acetylacetone (enol) adsorbed on hydroxylated wurtzite ZnO(0001), with 5.6 bridging OH per nm², not dissociated, surface concentration 0.92E14 cm-2 | RPBE-D3//r2SCAN+rVV10 (remark: not checked against measurements; the slab has an unscreened polarization field; at best metastable, as a reacted form is lower in r2SCAN+rVV10; a bond of the surface opens) | ΔE_ads (negative means binding): -1.27 eV
cyclo[CH(CH3)CH2CH2CH2CH2] adsorbed on Sc/Si-terminated ScSi(010) (axes c < a < b) | r2SCAN+rVV10//rev-vdW-DF2 (remark: the same calculation in rev-vdW-DF2 missed its lab check) | binding energy to the surface (negative if bound): -0.72 eV | E_f (vs. CH4(g), H2(g)): 3.83 eV
EtNH2 adsorbed on bare Ge(100), with buckled dimers (p(2×2)), not dissociated, surface concentration 0.78E14 cm-2 | HSE06-D3//r2SCAN+rVV10 (remark: the same calculation in r2SCAN+rVV10 missed its lab check) | ΔE_ads (negative means binding): -1.58 eV
Hf(OEt)4 adsorbed on Si(100)-(2×1), with one Cl on each dimer atom, not dissociated, surface concentration 0.42E14 cm-2 | rev-vdW-DF2//r2SCAN+rVV10 (remark: not checked against measurements; counts from the monomer, though the vapour can be largely dimers; at best metastable, as a reacted form is lower in r2SCAN+rVV10) | ΔE_ads (negative means binding): -0.57 eV
SiH2I2 adsorbed on the (0001) face of β-Si3N4 carrying 6.0 × 10¹⁴ cm⁻² OH and 6.0 × 10¹⁴ cm⁻² NH, not dissociated, surface concentration 0.67E14 cm-2 | ωB97M-V//r2SCAN+rVV10 (remark: not checked against measurements; the surface is metastable, as it has a lower form) | ΔE_ads (negative means binding): -0.60 eV
trimethyl(pyrrolidino)silane adsorbed on amorphous Si2N2O with 1.7 NH2, 3.4 OH and 3.4 NH per nm², not dissociated, surface concentration 0.85E14 cm-2 | RPBE-D3//r2SCAN+rVV10 (remark: not checked against measurements; one small patch, and a learned potential made the glass; the surface is metastable, as it has a lower form) | ΔE_ads (negative means binding): -0.94 eV
SiHCl3 adsorbed on NiSi(111) exposing both Ni and Si atoms | RPBE//rev-vdW-DF2 (remark: the same calculation in rev-vdW-DF2 missed its lab check) | binding energy to the surface (negative if bound): 0.21 eV | formation energy E_f with respect to gaseous HCl, SiH4 and H2: -1.93 eV
Al(C2H5)3 adsorbed on the (110) facet of Al3Ta with Al as the terminating layer | rev-vdW-DF2 (remark: this method missed its lab check; some starts fell apart, so it may be short-lived) | binding energy to the surface (negative if bound): -1.42 eV | ΔEf (vs. Al(s), CH4(g), H2(g)): 2.99 eV
SiCl3OC(CH3)(CHC(CH3)(O)) adsorbed on Co/Si-terminated CoSi(100) | rev-vdW-DF2 (remark: this method missed its lab check; a lower, chelated state may have been missed) | binding energy to the surface (negative if bound): -2.15 eV | ΔE_form against gas-phase CH4, H2O, SiH4, HCl and H2: 0.36 eV
trimethylsiloxy-functionalized α-cristobalite SiO2(101) (2.4 OSiMe3 and 2.4 OH per nm²) with adsorbed TiBr4, not dissociated, surface concentration 0.61E14 cm-2 | HSE06-D3//r2SCAN+rVV10 (remark: not checked against measurements; distant slab atoms move, so it may depend on the cell's size; one of several forms of this termination) | ΔE_ads (negative means binding): -0.78 eV
WCl5/hydroxylated m-ZrO2(-111), bridging OH density 4.5 nm⁻², not dissociated, surface concentration 0.75E14 cm-2 | RPBE-D3//r2SCAN+rVV10 (remark: not checked against measurements; a bond of the surface opens) | ΔE_ads (negative means binding): -2.84 eV
GaCl3 on the hydroxylated (-111) facet of monoclinic-phase HfO2 bearing both terminal (2.3 nm⁻²) and bridging (2.3 nm⁻²) OH, not dissociated, surface concentration 0.76E14 cm-2 | HSE06-D3//r2SCAN+rVV10 (remark: not checked against measurements; counts from the monomer, though the vapour can be largely dimers) | ΔE_ads (negative means binding): -2.86 eV
4-methylamino-3-penten-2-one adsorbed on hydroxylated α-Al2O3(0001), with 15.3 bridging OH per nm², not dissociated, surface concentration 0.73E14 cm-2 | ωB97M-V//r2SCAN+rVV10 (remark: not checked against measurements) | ΔE_ads (negative means binding): -1.05 eV
Al(CH3CH(CH2)CH3)2Br adsorbed on Al-terminated Al3Ti(110) | RPBE//rev-vdW-DF2 (remark: the same calculation in rev-vdW-DF2 missed its lab check; some starts fell apart, so it may be short-lived) | binding energy to the surface (negative if bound): 0.00 eV | formation energy relative to Al(s), HBr(g), CH4(g) and H2(g): 5.24 eV
H2 adsorbed on Si0.5Ge0.5(100) with OH on the Si and H on the Ge of each dimer, on alternate sides of the row, not dissociated, surface concentration 0.82E14 cm-2 | r2SCAN+rVV10 (remark: not checked against measurements; one random arrangement of the alloy) | ΔE_ads (negative means binding): -0.07 eV
SiMe3Cl adsorbed on chlorinated rutile TiO2(110), with 2.6 terminal Cl and 2.6 bridging Cl per nm², not dissociated, surface concentration 0.87E14 cm-2 | RPBE-D3//r2SCAN+rVV10 (remark: not checked against measurements; depends on the slab's thickness) | ΔE_ads (negative means binding): -0.65 eV
AlCpCl2 adsorbed on Al/Co-terminated CoAl(110) | r2SCAN+rVV10//rev-vdW-DF2 (remark: the same calculation in rev-vdW-DF2 missed its lab check; the slab's lower magnetic state isn't used) | binding energy to the surface (negative if bound): -3.64 eV | formation energy relative to Al(s), CH4(g), HCl(g) and H2(g): 0.58 eV
clean Cu2O(111) with adsorbed CF3COOH, not dissociated, surface concentration 0.81E14 cm-2 | HSE06-D3//r2SCAN+rVV10 (remark: not checked against measurements; at best metastable, as a reacted form is lower in r2SCAN+rVV10) | ΔE_ads (negative means binding): -0.81 eV
CH3I adsorbed on the (111) facet of CoSi2 with Si as the terminating layer | optB88-vdW//rev-vdW-DF2 (remark: the same calculation in rev-vdW-DF2 missed its lab check) | binding energy to the surface (negative if bound): -0.41 eV | formation energy E_f with respect to gaseous CH4, HI and H2: 0.22 eV
EtOH adsorbed on 4H-SiC(0001), with one OH on each top Si atom, not dissociated, surface concentration 1.02E14 cm-2 | r2SCAN+rVV10 (remark: not checked against measurements; an idealized termination) | ΔE_ads (negative means binding): -0.57 eV
ZnMe2 adsorbed on bare amorphous InGaZnO4, not dissociated, surface concentration 0.86E14 cm-2 | r2SCAN+rVV10 (remark: not checked against measurements; one small patch, and a learned potential made the glass; at best metastable, as a reacted form is lower in r2SCAN+rVV10) | ΔE_ads (negative means binding): -1.34 eV
Cl* on Si-terminated tetragonal MoSi2(112) with additional Si preadsorbed at a coverage of 4.8 nm⁻², periodic surface cell of 1.24 square nanometres | optB88-vdW//rev-vdW-DF2 (remark: the same calculation in rev-vdW-DF2 missed its lab check on clean surfaces; an adsorbed state may be short-lived) | binding energy to the surface (negative if bound): -3.73 eV | shift in adsorption energy vs. the clean surface (positive if weaker): 0.04 eV
clean TiN(100) with adsorbed CH2F2, not dissociated, surface concentration 0.86E14 cm-2 | vdW-DF2 (remark: the same calculation in r2SCAN+rVV10 missed its lab check; the program warned about an electronic state) | ΔE_ads (negative means binding): -0.37 eV
(CH3)3CNH2_ads on copper (111) | optB88-vdW//rev-vdW-DF2 (remark: the same calculation in rev-vdW-DF2 missed its lab check) | binding energy to the surface (negative if bound): -0.99 eV | formation energy E_f with respect to gaseous CH4, NH3 and H2: 1.61 eV
CH3F adspecies on the Al termination of CuAl2(001) (theta phase) | r2SCAN+rVV10//rev-vdW-DF2 (remark: the same calculation in rev-vdW-DF2 missed its lab check) | binding energy to the surface (negative if bound): -0.29 eV | formation energy E_f with respect to gaseous CH4, HF and H2: 0.91 eV
BH2F adsorbed on Mo(110) already carrying 23.2 B adatoms per square nanometre, periodic surface cell of 1.12 square nanometres | r2SCAN+rVV10//rev-vdW-DF2 (remark: the same calculation in rev-vdW-DF2 missed its lab check on clean surfaces; a bond is so stretched that an adsorbate may be little more than its pieces) | binding energy to the surface (negative if bound): -1.45 eV | shift in adsorption energy vs. the clean surface (positive if weaker): 0.85 eV
SiH2Cl2 adsorbed on Si-terminated IrSi(011) (axes b < a < c) | rev-vdW-DF2 (remark: this method missed its lab check; some starts fell apart, so it may be short-lived) | binding energy to the surface (negative if bound): -0.44 eV | formation energy E_f with respect to gaseous HCl, SiH4 and H2: -2.03 eV
adsorbed CH3NCH2 on Si–Ti-terminated C54-TiSi2(131) (lattice constants ordered a < b < c) | RPBE//rev-vdW-DF2 (remark: the same calculation in rev-vdW-DF2 missed its lab check) | binding energy to the surface (negative if bound): -1.25 eV | formation energy E_f with respect to gaseous CH4, NH3 and H2: 2.07 eV
TMSCl adsorbed on the clean Co(0001) surface, not dissociated, surface concentration 1.19E14 cm-2 | vdW-DF2 (remark: the same calculation in r2SCAN+rVV10 missed its lab check; at best metastable, as a reacted form is lower in r2SCAN+rVV10) | ΔE_ads (negative means binding): -0.41 eV
SiMe3Cl adsorbed on a free monolayer of WS2, coverage 0.72 per nm², intact | rev-vdW-DF2//r2SCAN+rVV10 (remark: not checked against measurements) | ΔE_ads (negative means binding): -0.36 eV
Ru(Me-amd)2(CO)2 adsorbed on Ru/Si-terminated CsCl-type RuSi(110), Me-amd: N,N'-dimethylacetamidinate | optB88-vdW//rev-vdW-DF2 (remark: the same calculation in rev-vdW-DF2 missed its lab check) | binding energy to the surface (negative if bound): -1.11 eV | formation energy E_f with respect to solid ruthenium and gaseous CH4, NH3, H2O and H2: 11.57 eV
acetic acid adsorbed on hydroxylated rutile SnO2(110), with 4.7 terminal OH and 4.7 bridging OH per nm², coverage 0.78 per nm², intact | r2SCAN+rVV10 (remark: not checked against measurements; depends on the slab's thickness) | ΔE_ads (negative means binding): -0.81 eV